{"compound": "the gas-phase dissociative ionization e⁻ + CHI3 → CHI2⁺ + I + 2 e⁻", "method": "B2GP-PLYP-D3(BJ)//ωB97X-D3(BJ)", "remark": "this method's mean absolute error is over its lab check's limit", "thermochemical threshold energy at 0 K [eV]": 9.61}
{"compound": "a-InZnO (In:Zn = 1:3)", "system": "Zn atom (bonded to 4 O; 3.49 Å from the defect) at an O vacancy holding one H (charge +1; as H on metal; the missing O was bonded to 1 In and 3 Zn; nearest metals Zn at 1.9 Å, In at 2.1 Å, Zn at 2.3 Å, Zn at 2.8 Å and Zn at 3.2 Å)", "method": "r2SCAN", "remark": "such values missed their lab check; a learned potential made the glass", "quadrupole coupling C_Q of ⁶⁷Zn [MHz]": 28.9, "field-gradient asymmetry η": 0.69}
{"compound": "gaseous IrCp(PH3)", "system": "name: (cyclopentadienyl)(phosphine)iridium", "method": "r²SCAN-D4//ωB97X-D3(BJ)", "remark": "the singlet is spin-contaminated, so the true gap is probably about twice this", "electronic energy of the singlet relative to the triplet [eV]": 0.20}
{"compound": "gaseous ethylbenzene (PhEt)", "system": "C atom (bonded to 3 C), molecule in isolation", "method": "r²SCAN+rVV10", "shortest bond length C-C [Å]": 1.39, "longest bond length C-C [Å]": 1.50}
{"compound": "Al atom inserted into amorphous GeO₂", "system": "charge state q = +3, electron chemical potential at midgap, average over the cells' most stable sites", "method": "r²SCAN+rVV10 on r²SCAN geometries", "remark": "not checked against measurements; a learned potential made the glass", "solution energy (against bulk Al) [eV]": -2.38, "solution energy (against a free Al atom) [eV]": -6.12}
{"compound": "reaction of Ti(N(CH₃)₂)2Cl₂* with AlI₃* to give Ti(N(CH₃)₂)2Cl* and AlClI₃* on Al-terminated γ-TiAl(110)", "method": "harmonic transition-state theory on r²SCAN+rVV10//rev-vdW-DF2", "remark": "the same calculation in rev-vdW-DF2 missed its lab check on barriers; a bond is so stretched that an adsorbate may be little more than its pieces; only an estimate, as no saddle converged; the slab's lower magnetic state isn't used; a reactant or product has no intact minimum", "log10 of the backward rate constant in s⁻¹ (300 °C, per site at unit coverages)": 1.4}
{"compound": "gaseous InMe(nPr)", "system": "name: methyl(propyl)indium", "method": "binary-encounter-Bethe (BEB) theory on Hartree-Fock orbitals with an ωB97M-V threshold", "remark": "not checked against measurements", "total electron-impact ionization cross section at 50 eV [Å²]": 15.0, "total electron-impact ionization cross section at 70 eV [Å²]": 15.8, "total electron-impact ionization cross section at 100 eV [Å²]": 15.3, "total electron-impact ionization cross section at 200 eV [Å²]": 12.1, "total electron-impact ionization cross section at 500 eV [Å²]": 7.20, "total electron-impact ionization cross section at 1000 eV [Å²]": 4.40}
{"compound": "threefold-coordinated N with a dangling bond (bonded to two Al and one Ga) near SiO₂/Al₀.₂₅Ga₀.₇₅N interfaces on polar Al₀.₂₅Ga₀.₇₅N faces", "system": "0.8 Å into the Al0.25Ga0.75N from interface 2, the N face, (000-1), of Al0.25Ga0.75N against SiO2, total charge 0, reaction: N• + H2 → N-H + H", "method": "LC-ωPBE", "remark": "one path at one site in one model; not checked against measurements", "energy of the initial state relative to the neutral dangling bond alone and H2 in the gas [eV]": 0.65, "energy of the transition state relative to the neutral dangling bond alone and H2 in the gas [eV]": 0.80, "energy of the final state relative to the neutral dangling bond alone and H2 in the gas [eV]": -0.01, "reaction energy from separated reactants to separated products [eV]": -0.39}
{"compound": "Ru(0001) with 1.0×10¹⁴ Cl/cm² on its terrace", "system": "etch step *RuCl3 + *Cl → RuCl4(g) (the Ru is an adatom, and takes Cl from the terrace), in-plane supercell area: 1.01 nm2", "method": "rev-vdW-DF2//r²SCAN+rVV10", "remark": "not checked against measurements; a structure isn't fully relaxed; the initial surface has a lower form; the open-shell product is less sure", "reaction energy (to the separated products) [eV]": 6.19}
{"compound": "amorphous Al2O3 with 7.2 OH per nm²", "system": "reaction C2H5O* + H* → EtOH at a full inhibitor layer of ethanol (bound by EtOH + OH* → C2H5O* + H2O; 5.4 per nm²), 1.11 nm² cell", "method": "transition-state theory on ωB97M-V//r²SCAN+rVV10", "remark": "r2SCAN+rVV10 missed its lab check on layers' densities and losses; one patch of a glass that a learned potential made; the loss may only thin the layer; the slab has a lower form", "log10 of the net rate per site in s⁻¹, ignoring competing reactions (150 °C)": 7.3, "log10 of the net rate per site in s⁻¹, ignoring competing reactions (250 °C)": 9.1, "log10 of the net rate per site in s⁻¹, ignoring competing reactions (350 °C)": 10.1, "log10 of the net rate per site in s⁻¹, ignoring competing reactions (450 °C)": 10.6}
{"compound": "gaseous RuFCl2⁻", "system": "quintet, anion of: dichlorofluororuthenium", "method": "r²SCAN-D4//ωB97X-D3(BJ)", "electronic energy of the triplet relative to the quintet [eV]": 0.43}
{"compound": "amorphous-phase In₂O₃", "system": "O atom (bonded to 4 In; 3.15 Å from the defect) at an O vacancy (charge +2; the missing O was bonded to 3 In; nearest metals In at 2.1 Å, In at 2.5 Å, In at 3.3 Å, In at 3.4 Å and In at 3.5 Å)", "method": "HSE06 on r²SCAN geometries", "remark": "such values missed their lab check; a learned potential made the glass; includes a lasting rearrangement of the glass", "quadrupole coupling C_Q of ¹⁷O [MHz]": 3.11}